Relaxed structures from a DFT study of interstitial O at the threading edge (a-type) dislocation in AlN (P63mc)

They can include metastable forms and reference structures, such as a clean host or a free molecule. Learned potentials proposed many of the starting structures, and made any amorphous part.

The defect in the dipole's cell (Al340N340O), relaxed in r2SCAN:
681
Lattice="26.4386 0 -0.0002 1.6211 26.9622 -0.0001 0 0 9.9566" pbc="T T T"
Al 19.204 10.943 0.001
Al 20.711 13.599 0.007
Al 17.799 13.806 0.004
Al 14.884 14.018 0.002
Al 19.339 16.488 0.012
Al 16.419 16.694 0.015
Al 13.473 16.875 0.003
Al 18.059 19.363 0.018
Al 15.074 19.53 0.008
Al 20.011 22.018 0.013
Al 16.885 22.138 0.007
Al 13.713 22.275 -0.001
Al 20.962 19.193 0.2
N 21.201 21.111 1.083
N 8.983 9.061 1.823
N 23.458 19.023 1.804
N 26.337 19.335 1.834
N 24.231 21.854 1.849
N 22.179 0.144 1.894
N 18.907 0.178 1.901
N 25.493 0.268 1.89
N 2.378 0.437 1.891
N 15.586 0.362 1.903
N 5.694 0.605 1.896
N 12.268 0.565 1.903
N 8.98 0.67 1.901
N 20.561 2.815 1.895
N 23.797 2.828 1.893
N 0.637 2.942 1.893
N 17.317 2.895 1.9
N 3.954 3.112 1.895
N 14.015 3.075 1.903
N 7.314 3.313 1.901
N 10.662 3.298 1.904
N 19.004 5.514 1.897
N 22.181 5.477 1.893
N 25.369 5.521 1.892
N 15.799 5.633 1.903
N 2.16 5.651 1.896
N 5.457 5.87 1.905
N 12.517 5.853 1.91
N 8.983 6.25 1.934
N 20.656 8.184 1.889
N 23.72 8.182 1.885
N 17.613 8.28 1.892
N 26.774 8.276 1.882
N 3.334 8.467 1.878
N 14.626 8.462 1.888
N 11.754 8.744 1.862
N 6.208 8.756 1.856
N 19.209 10.947 1.888
N 22.191 10.876 1.882
N 25.177 10.935 1.875
N 1.683 11.125 1.874
N 16.269 11.134 1.89
N 4.588 11.374 1.869
N 13.37 11.374 1.882
N 7.485 11.62 1.858
N 10.479 11.619 1.862
N 20.714 13.593 1.885
N 23.672 13.58 1.866
N 17.796 13.796 1.895
N 26.587 13.785 1.868
N 3.057 14.027 1.868
N 14.896 14.039 1.893
N 5.986 14.235 1.868
N 11.972 14.24 1.879
N 8.98 14.308 1.871
N 22.196 16.181 1.858
N 19.293 16.409 1.899
N 25.064 16.423 1.851
N 1.526 16.687 1.859
N 16.418 16.709 1.907
N 4.472 16.879 1.867
N 13.478 16.893 1.89
N 7.469 16.981 1.874
N 10.486 16.985 1.881
O 20.809 18.705 1.925
N 18.051 19.338 1.911
N 2.873 19.514 1.863
N 15.066 19.541 1.898
N 5.909 19.631 1.874
N 12.037 19.647 1.89
N 8.975 19.677 1.882
N 19.996 21.884 1.917
N 16.881 22.108 1.913
N 27.451 22.068 1.87
N 4.208 22.222 1.878
N 7.386 22.316 1.885
N 10.55 22.332 1.892
N 13.709 22.266 1.9
N 22.153 24.384 1.902
N 18.768 24.607 1.911
N 25.549 24.554 1.881
N 2.44 24.739 1.883
N 15.455 24.82 1.906
N 5.721 24.892 1.888
N 8.967 24.975 1.894
N 12.199 24.953 1.9
Al 22.776 20.719 2.296
Al 24.999 18.211 2.422
Al 25.92 21.092 2.432
Al 23.927 23.628 2.439
Al 18.928 1.995 2.475
Al 22.179 1.958 2.471
Al 25.459 2.062 2.471
Al 2.328 2.227 2.473
Al 15.633 2.165 2.479
Al 5.662 2.406 2.475
Al 12.305 2.372 2.479
Al 8.984 2.484 2.477
Al 20.584 4.616 2.478
Al 23.783 4.628 2.476
Al 0.572 4.732 2.477
Al 17.378 4.697 2.481
Al 3.847 4.897 2.479
Al 14.119 4.868 2.484
Al 7.212 5.104 2.499
Al 10.77 5.089 2.504
Al 19.104 7.311 2.486
Al 22.187 7.272 2.482
Al 25.277 7.317 2.48
Al 1.907 7.441 2.482
Al 16.05 7.428 2.49
Al 4.903 7.633 2.484
Al 13.06 7.62 2.491
Al 7.723 7.938 2.493
Al 10.233 7.926 2.494
Al 20.681 9.973 2.487
Al 23.701 9.97 2.481
Al 17.685 10.073 2.491
Al 26.705 10.069 2.478
Al 3.219 10.264 2.476
Al 14.739 10.261 2.488
Al 6.117 10.529 2.474
Al 11.841 10.521 2.48
Al 8.981 10.759 2.475
Al 19.206 12.727 2.495
Al 22.192 12.651 2.485
Al 25.181 12.715 2.474
Al 1.673 12.92 2.47
Al 16.278 12.927 2.493
Al 4.582 13.161 2.471
Al 13.373 13.163 2.487
Al 7.498 13.37 2.478
Al 10.46 13.369 2.483
Al 20.696 15.348 2.499
Al 23.689 15.334 2.473
Al 17.782 15.573 2.505
Al 26.59 15.576 2.461
Al 3.054 15.82 2.465
Al 14.89 15.831 2.495
Al 5.994 16.009 2.473
Al 11.957 16.013 2.487
Al 8.977 16.077 2.48
Al 22.219 17.877 2.503
Al 19.304 18.143 2.547
Al 1.441 18.482 2.451
Al 16.483 18.502 2.501
Al 4.421 18.663 2.465
Al 13.518 18.677 2.49
Al 7.451 18.761 2.474
Al 10.496 18.765 2.481
Al 18.377 21.088 2.499
Al 2.657 21.291 2.454
Al 15.242 21.323 2.487
Al 5.821 21.414 2.466
Al 12.107 21.432 2.481
Al 8.969 21.462 2.474
Al 20.404 23.666 2.471
Al 27.269 23.845 2.451
Al 17.051 23.899 2.481
Al 4.116 24.006 2.462
Al 7.36 24.104 2.47
Al 10.574 24.123 2.476
Al 13.791 24.056 2.481
Al 22.16 26.241 2.464
Al 25.487 26.348 2.463
Al 18.829 26.418 2.473
Al 2.375 26.524 2.466
Al 15.507 26.62 2.479
Al 5.688 26.684 2.469
Al 8.967 26.774 2.473
Al 12.223 26.753 2.477
N 7.694 7.845 4.345
N 10.267 7.837 4.347
N 8.982 10.729 4.332
N 26.608 15.548 4.345
N 22.186 17.881 4.331
N 25.026 18.168 4.293
N 1.45 18.462 4.343
N 22.685 20.645 4.253
N 18.925 2.019 4.387
N 22.18 1.98 4.383
N 25.459 2.087 4.38
N 15.629 2.195 4.39
N 2.329 2.255 4.382
N 5.666 2.433 4.389
N 12.3 2.398 4.394
N 8.984 2.506 4.393
N 20.585 4.629 4.383
N 23.783 4.643 4.38
N 17.38 4.712 4.387
N 0.569 4.751 4.38
N 3.843 4.919 4.385
N 14.123 4.889 4.391
N 7.226 5.136 4.395
N 10.753 5.122 4.397
N 19.108 7.31 4.379
N 22.187 7.274 4.376
N 25.272 7.317 4.372
N 1.892 7.434 4.368
N 16.065 7.419 4.378
N 4.872 7.608 4.362
N 13.093 7.595 4.37
N 20.678 9.966 4.376
N 23.701 9.964 4.37
N 17.68 10.062 4.379
N 26.709 10.056 4.365
N 3.225 10.243 4.363
N 14.737 10.244 4.377
N 6.123 10.499 4.354
N 11.839 10.492 4.362
N 22.188 12.643 4.37
N 19.195 12.717 4.381
N 25.19 12.7 4.359
N 1.69 12.897 4.358
N 16.272 12.918 4.384
N 4.599 13.138 4.358
N 13.362 13.142 4.375
N 7.508 13.349 4.353
N 10.454 13.348 4.358
N 20.686 15.347 4.382
N 23.691 15.325 4.351
N 17.799 15.594 4.398
N 3.07 15.798 4.355
N 14.889 15.815 4.385
N 6.005 15.994 4.358
N 11.953 15.998 4.372
N 8.98 16.065 4.364
N 19.401 18.251 4.403
N 16.508 18.495 4.395
N 4.426 18.654 4.359
N 13.525 18.667 4.384
N 7.455 18.756 4.367
N 10.499 18.76 4.375
N 18.415 21.127 4.409
N 25.875 21.084 4.355
N 2.642 21.296 4.365
N 15.257 21.324 4.397
N 5.817 21.421 4.372
N 12.114 21.435 4.386
N 8.971 21.468 4.378
N 20.39 23.709 4.386
N 23.888 23.653 4.364
N 17.055 23.924 4.4
N 27.256 23.866 4.367
N 4.114 24.027 4.374
N 7.361 24.122 4.379
N 10.577 24.137 4.385
N 13.795 24.071 4.393
N 22.154 26.268 4.387
N 25.482 26.373 4.379
N 18.823 26.46 4.386
N 2.375 26.553 4.377
N 15.503 26.647 4.393
N 5.69 26.711 4.382
N 8.969 26.796 4.386
N 12.222 26.774 4.39
Al 5.442 5.878 4.939
Al 12.529 5.862 4.945
Al 8.98 6.306 4.863
Al 8.982 9.002 4.945
Al 25.081 16.404 4.943
Al 1.537 16.666 4.949
Al 23.509 19.009 4.886
Al 26.326 19.308 4.936
Al 24.097 21.824 4.891
Al 27.415 22.072 4.94
Al 25.535 24.564 4.947
Al 18.906 0.214 4.963
Al 22.183 0.173 4.955
Al 25.492 0.292 4.956
Al 15.578 0.402 4.968
Al 2.377 0.465 4.958
Al 5.693 0.628 4.96
Al 12.263 0.591 4.966
Al 8.978 0.69 4.963
Al 20.564 2.836 4.962
Al 17.316 2.921 4.964
Al 23.8 2.851 4.959
Al 0.636 2.966 4.959
Al 3.952 3.138 4.958
Al 14.013 3.103 4.964
Al 7.312 3.339 4.954
Al 10.66 3.325 4.957
Al 19.009 5.525 4.965
Al 22.183 5.488 4.964
Al 25.367 5.534 4.96
Al 15.809 5.644 4.962
Al 2.149 5.663 4.956
Al 20.658 8.183 4.972
Al 23.72 8.182 4.967
Al 17.617 8.274 4.974
Al 26.771 8.272 4.964
Al 14.633 8.448 4.973
Al 3.328 8.453 4.963
Al 6.212 8.72 4.956
Al 11.75 8.709 4.962
Al 19.204 10.939 4.981
Al 22.191 10.871 4.975
Al 25.184 10.927 4.967
Al 1.694 11.107 4.962
Al 16.263 11.121 4.98
Al 4.6 11.351 4.961
Al 13.359 11.351 4.973
Al 7.496 11.591 4.962
Al 10.467 11.589 4.966
Al 20.709 13.588 4.988
Al 23.68 13.573 4.972
Al 17.795 13.796 4.991
Al 26.603 13.765 4.957
Al 3.073 14.005 4.958
Al 14.882 14.017 4.981
Al 5.999 14.215 4.962
Al 11.959 14.218 4.974
Al 8.98 14.291 4.966
Al 22.201 16.188 4.995
Al 19.328 16.45 5.022
Al 16.414 16.691 4.994
Al 4.48 16.863 4.959
Al 13.472 16.874 4.983
Al 7.472 16.97 4.965
Al 10.483 16.973 4.973
Al 20.96 19.011 5.045
Al 18.055 19.345 5.03
Al 2.865 19.504 4.952
Al 15.073 19.528 4.993
Al 5.906 19.628 4.962
Al 12.038 19.641 4.978
Al 8.974 19.675 4.969
Al 16.871 22.135 4.999
Al 4.196 22.233 4.955
Al 7.382 22.325 4.963
Al 10.549 22.34 4.97
Al 13.711 22.274 4.98
Al 22.163 24.437 4.957
Al 18.743 24.68 4.981
Al 2.432 24.759 4.953
Al 15.449 24.848 4.975
Al 5.719 24.912 4.959
Al 8.966 24.992 4.964
Al 12.197 24.97 4.969
Al 19.928 22.045 5.086
N 23.576 18.969 6.745
N 11.754 8.746 6.84
N 6.209 8.755 6.834
N 8.983 9.061 6.801
N 4.588 11.373 6.847
N 7.486 11.62 6.836
N 10.48 11.619 6.84
N 23.671 13.595 6.848
N 26.593 13.776 6.843
N 3.059 14.024 6.847
N 5.987 14.235 6.846
N 8.982 14.308 6.849
N 25.089 16.403 6.821
N 1.534 16.683 6.839
N 4.476 16.879 6.846
N 26.368 19.326 6.82
N 2.886 19.515 6.839
N 24.151 21.823 6.8
N 27.439 22.066 6.839
N 22.179 0.148 6.872
N 18.907 0.189 6.881
N 25.49 0.263 6.868
N 2.377 0.436 6.869
N 15.579 0.379 6.881
N 5.693 0.605 6.874
N 12.265 0.569 6.881
N 8.979 0.671 6.879
N 20.563 2.818 6.873
N 23.797 2.83 6.871
N 0.636 2.94 6.871
N 17.317 2.9 6.879
N 3.954 3.111 6.873
N 14.013 3.081 6.88
N 7.313 3.313 6.879
N 10.661 3.3 6.882
N 19.004 5.517 6.875
N 22.182 5.479 6.871
N 25.369 5.522 6.87
N 15.799 5.636 6.882
N 2.159 5.651 6.874
N 5.457 5.87 6.883
N 12.516 5.856 6.888
N 8.983 6.25 6.913
N 20.657 8.188 6.868
N 23.72 8.184 6.864
N 17.615 8.285 6.871
N 26.773 8.277 6.861
N 3.335 8.466 6.856
N 14.628 8.467 6.867
N 22.19 10.885 6.861
N 25.176 10.939 6.854
N 19.212 10.96 6.868
N 1.685 11.121 6.851
N 16.275 11.147 6.87
N 13.372 11.376 6.859
N 20.719 13.621 6.865
N 17.813 13.834 6.879
N 14.9 14.044 6.87
N 11.975 14.24 6.858
N 22.201 16.236 6.852
N 19.343 16.523 6.903
N 16.426 16.72 6.88
N 13.484 16.892 6.869
N 7.472 16.981 6.852
N 10.489 16.985 6.86
N 20.963 19.189 6.857
N 18.047 19.381 6.9
N 15.073 19.541 6.88
N 5.914 19.632 6.852
N 12.04 19.646 6.869
N 8.977 19.677 6.86
N 19.993 21.987 6.875
N 16.868 22.127 6.891
N 4.206 22.223 6.855
N 7.386 22.316 6.863
N 10.55 22.332 6.871
N 13.709 22.266 6.879
N 22.149 24.405 6.879
N 25.536 24.538 6.862
N 2.436 24.735 6.86
N 18.744 24.661 6.885
N 15.449 24.83 6.883
N 5.72 24.892 6.866
N 8.967 24.975 6.872
N 12.198 24.954 6.878
Al 22.18 1.96 7.45
Al 25.457 2.06 7.449
Al 1.676 12.915 7.448
Al 4.585 13.16 7.45
Al 26.603 15.561 7.439
Al 3.061 15.817 7.444
Al 25.053 18.173 7.416
Al 1.465 18.478 7.433
Al 4.429 18.663 7.444
Al 22.866 20.542 7.416
Al 25.913 21.079 7.402
Al 2.654 21.29 7.428
Al 5.82 21.414 7.443
Al 23.898 23.609 7.42
Al 20.375 23.688 7.447
Al 27.264 23.84 7.43
Al 4.115 24.005 7.44
Al 7.36 24.104 7.448
Al 22.16 26.247 7.447
Al 25.481 26.34 7.439
Al 2.373 26.521 7.443
Al 5.687 26.684 7.447
Al 18.929 2.002 7.454
Al 2.328 2.226 7.451
Al 15.629 2.175 7.458
Al 5.662 2.406 7.453
Al 12.304 2.375 7.458
Al 8.983 2.484 7.456
Al 20.585 4.618 7.457
Al 23.783 4.629 7.455
Al 0.572 4.732 7.455
Al 17.378 4.7 7.46
Al 3.847 4.897 7.458
Al 14.118 4.872 7.463
Al 7.211 5.104 7.478
Al 10.769 5.09 7.482
Al 19.104 7.314 7.465
Al 22.187 7.275 7.461
Al 25.277 7.318 7.459
Al 1.906 7.441 7.46
Al 16.051 7.431 7.468
Al 4.904 7.632 7.462
Al 13.061 7.623 7.469
Al 7.724 7.937 7.472
Al 10.235 7.928 7.472
Al 20.682 9.979 7.466
Al 23.7 9.975 7.46
Al 17.688 10.081 7.47
Al 26.704 10.071 7.456
Al 3.22 10.262 7.454
Al 14.744 10.268 7.466
Al 6.118 10.528 7.452
Al 11.844 10.522 7.459
Al 8.982 10.759 7.453
Al 19.213 12.745 7.474
Al 22.191 12.663 7.464
Al 25.179 12.721 7.453
Al 16.291 12.947 7.471
Al 13.378 13.165 7.465
Al 7.5 13.369 7.456
Al 10.462 13.369 7.461
Al 20.707 15.388 7.484
Al 23.69 15.358 7.453
Al 17.82 15.635 7.484
Al 14.904 15.836 7.473
Al 5.998 16.008 7.452
Al 11.962 16.013 7.465
Al 8.98 16.077 7.458
Al 22.196 17.974 7.466
Al 19.463 18.347 7.515
Al 16.511 18.512 7.484
Al 13.526 18.677 7.469
Al 7.455 18.761 7.452
Al 10.499 18.765 7.46
Al 18.426 21.156 7.461
Al 15.248 21.325 7.467
Al 12.109 21.431 7.46
Al 8.97 21.462 7.452
Al 17.05 23.915 7.458
Al 10.574 24.123 7.454
Al 13.791 24.058 7.459
Al 18.821 26.443 7.458
Al 15.504 26.627 7.457
Al 8.967 26.774 7.451
Al 12.222 26.754 7.455
N 22.98 20.604 9.231
N 1.892 7.434 9.347
N 4.872 7.608 9.341
N 13.093 7.596 9.348
N 7.694 7.845 9.323
N 10.267 7.837 9.325
N 23.701 9.965 9.348
N 26.709 10.057 9.343
N 3.225 10.242 9.342
N 6.123 10.499 9.332
N 11.84 10.493 9.34
N 8.982 10.729 9.31
N 22.187 12.648 9.348
N 25.187 12.705 9.337
N 1.691 12.894 9.337
N 4.6 13.138 9.337
N 7.509 13.349 9.331
N 10.455 13.348 9.336
N 23.685 15.341 9.328
N 26.614 15.539 9.326
N 3.074 15.797 9.333
N 6.007 15.993 9.337
N 8.981 16.065 9.342
N 22.142 17.955 9.343
N 25.055 18.144 9.294
N 1.466 18.46 9.323
N 4.432 18.654 9.338
N 7.457 18.756 9.346
N 25.947 21.097 9.321
N 2.662 21.297 9.341
N 5.823 21.422 9.349
N 23.908 23.652 9.346
N 27.268 23.872 9.347
N 18.926 2.018 9.367
N 22.18 1.981 9.362
N 25.46 2.089 9.358
N 15.628 2.196 9.37
N 2.33 2.257 9.36
N 5.667 2.434 9.367
N 12.3 2.399 9.373
N 8.984 2.507 9.371
N 20.585 4.629 9.361
N 23.783 4.643 9.358
N 17.381 4.712 9.365
N 0.569 4.751 9.358
N 3.843 4.92 9.363
N 14.122 4.889 9.37
N 7.226 5.136 9.373
N 10.752 5.122 9.376
N 19.109 7.31 9.357
N 22.187 7.275 9.354
N 25.272 7.318 9.35
N 16.065 7.42 9.356
N 20.678 9.968 9.354
N 17.681 10.064 9.357
N 14.738 10.246 9.355
N 19.198 12.723 9.358
N 16.276 12.923 9.36
N 13.364 13.143 9.353
N 20.689 15.359 9.357
N 17.807 15.61 9.368
N 14.893 15.817 9.364
N 11.955 15.998 9.351
N 19.447 18.319 9.408
N 16.509 18.497 9.378
N 13.525 18.668 9.363
N 10.5 18.76 9.353
N 18.415 21.155 9.383
N 15.259 21.327 9.378
N 12.114 21.436 9.365
N 8.973 21.468 9.356
N 20.382 23.742 9.371
N 17.053 23.933 9.38
N 4.118 24.029 9.352
N 7.363 24.122 9.357
N 10.577 24.138 9.363
N 13.794 24.072 9.371
N 22.159 26.265 9.37
N 25.486 26.378 9.354
N 18.821 26.464 9.375
N 2.377 26.556 9.355
N 15.502 26.649 9.372
N 5.692 26.712 9.36
N 8.97 26.796 9.364
N 12.222 26.775 9.369
Al 8.98 6.306 9.841
Al 18.908 0.21 9.939
Al 22.185 0.172 9.932
Al 25.495 0.295 9.933
Al 15.578 0.401 9.947
Al 2.379 0.467 9.936
Al 5.694 0.629 9.938
Al 12.263 0.592 9.944
Al 8.978 0.69 9.941
Al 20.564 2.835 9.941
Al 17.317 2.92 9.942
Al 23.8 2.851 9.937
Al 0.637 2.967 9.936
Al 3.953 3.139 9.936
Al 14.013 3.103 9.942
Al 7.313 3.339 9.933
Al 10.66 3.325 9.935
Al 19.009 5.525 9.944
Al 22.183 5.489 9.942
Al 25.367 5.535 9.938
Al 15.809 5.644 9.94
Al 2.149 5.664 9.934
Al 5.443 5.879 9.918
Al 12.529 5.862 9.923
Al 20.658 8.184 9.95
Al 23.72 8.183 9.945
Al 26.771 8.273 9.942
Al 3.328 8.452 9.942
Al 6.213 8.72 9.935
Al 11.75 8.709 9.94
Al 8.982 9.002 9.923
Al 25.182 10.929 9.945
Al 1.694 11.105 9.941
Al 4.6 11.351 9.939
Al 7.496 11.591 9.94
Al 10.467 11.589 9.944
Al 23.675 13.583 9.946
Al 26.605 13.76 9.938
Al 3.074 14.004 9.936
Al 6 14.215 9.94
Al 8.98 14.291 9.944
Al 25.089 16.39 9.929
Al 1.54 16.664 9.927
Al 4.482 16.863 9.937
Al 7.473 16.97 9.944
Al 23.539 18.987 9.881
Al 26.345 19.317 9.905
Al 2.874 19.506 9.932
Al 5.91 19.628 9.941
Al 8.975 19.675 9.947
Al 24.201 21.828 9.881
Al 27.448 22.079 9.921
Al 4.206 22.235 9.933
Al 7.385 22.326 9.941
Al 10.55 22.34 9.948
Al 22.167 24.421 9.93
Al 25.544 24.573 9.921
Al 2.437 24.765 9.931
Al 5.721 24.914 9.937
Al 8.967 24.992 9.942
Al 12.197 24.97 9.947
Al 17.618 8.275 9.952
Al 14.634 8.449 9.951
Al 22.191 10.874 9.952
Al 16.265 11.124 9.955
Al 13.359 11.351 9.951
Al 11.96 14.218 9.952
Al 22.192 16.23 9.953
Al 10.484 16.973 9.95
Al 12.039 19.641 9.955
Al 18.751 24.672 9.95
Al 15.45 24.849 9.952
